First-principles data

With r2SCAN meta-GGA, we obtain for ordered Sn₀.₂₅Si₀.₇₅O₂ (Immm) ([100] axis strained uniaxially by -2.25%) a longest Si–X distance (X = first-shell neighbor) of 1.985 Å and a mean transverse normal strain of 0.738 %. Calculations on Ta₂WS₄Te₂ (P3m1) with rev-vdW-DF2 yield an E_form of -0.79 eV/atom.